Calculated properties

Q: What does r²SCAN+rVV10 give for MgTh2N3I (space group P-3m1)?
A: The total magnetic moment per atom is 0.00 μ_B/atom.

Q: What does r²SCAN+rVV10 give for CaPt2P2 (space group I4/mmm)?
A: The total magnetic moment per atom is 0.00 μ_B/atom.

Task: estimate the r²SCAN+rVV10 result for CsLu3O4Br2 (space group P4/mmm).
Answer: total magnetic moment per atom 0.00 μ_B/atom

Q: What does r²SCAN+rVV10 give for LiYZnAs2 (space group P3m1)?
A: The total magnetic moment per atom is 0.00 μ_B/atom.

Q: What does r²SCAN+rVV10 give for Tl2Ag3ScSe4 (space group P4_2/nnm)?
A: The total magnetic moment per atom is 0.00 μ_B/atom.

Q: What does DFT-r2SCAN give for Na2SnTeO6 (space group P2_1/c)?
A: The total magnetic moment per atom is 0.00 μ_B/atom.

Task: estimate the DFT-r2SCAN result for Zr5Al4 (space group P6_3/mcm).
Answer: total magnetic moment per atom 0.00 μ_B/atom

Q: What does r²SCAN+rVV10 give for RbTe6 (space group Cmmm)?
A: The total magnetic moment per atom is 0.00 μ_B/atom.

Q: What does DFT-r2SCAN give for Be2(BF4)F3 (space group Imm2)?
A: The total magnetic moment per atom is 0.00 μ_B/atom.

Task: estimate the r²SCANh result for delafossite CuAlO2 (space group R-3m).
Answer: total magnetic moment per atom 0.00 μ_B/atom

Task: estimate the r²SCAN+rVV10 result for MgAlSbSe (space group Pmn2_1).
Answer: total magnetic moment per atom 0.00 μ_B/atom

Q: What does DFT-r2SCAN give for RbNi2Se2 (space group I4/mmm)?
A: The total magnetic moment per atom is 0.48 μ_B/atom.

Q: What does DFT-PBE give for Ca3CrN3H (space group P6_3/m)?
A: The total magnetic moment per atom is 0.00 μ_B/atom.

Task: estimate the r²SCAN+U result for Li3NiFe3O8 (space group R-3m).
Answer: total magnetic moment per atom 0.00 μ_B/atom

Task: estimate the DFT-r2SCAN result for RbLi3TiO4 (space group I4/m).
Answer: total magnetic moment per atom 0.00 μ_B/atom

Task: estimate the DFT-r2SCAN result for SmRhSn (space group P-62m) (remark: 4f moments left out).
Answer: total magnetic moment per atom 0.00 μ_B/atom